Simulation summary

PBE run on B2 IrAl (Pm-3m) finished: elastic shear modulus = 109 GPa, Young's modulus = 282 GPa
PBE run on Ti2O3 (P-4m2) finished: elastic shear modulus = 125 GPa, Young's modulus = 321 GPa [observed: Ti2O3 (α-Al2O3 type, R-3c): shear modulus = 94.51 GPa (296 K, Hill average of single-crystal constants, ultrasonic pulse)]